DFT results

high-temperature Y(BH<sub>4</sub>)<sub>3</sub>, Mg-on-Y substitution | r2SCAN with HSE06 band edges | trap level E<sub>t</sub> − E<sub>v</sub> (+1/-1) 3.28 eV | trap depth E<sub>c</sub> − E<sub>t</sub> (+1/-1) 2.62 eV
cubic BaSnO<sub>3</sub>, O monovacancy, in the growth regime where the defect forms most readily | r2SCAN with HSE06 band edges (remark: further charges may be stable) | energy of formation for net charge +2 with the electron chemical potential at the VBM -3.66 eV | energy of formation for net charge +1 with the electron chemical potential at the VBM -1.34 eV | energy of formation for net charge 0 with the electron chemical potential at the VBM 1.13 eV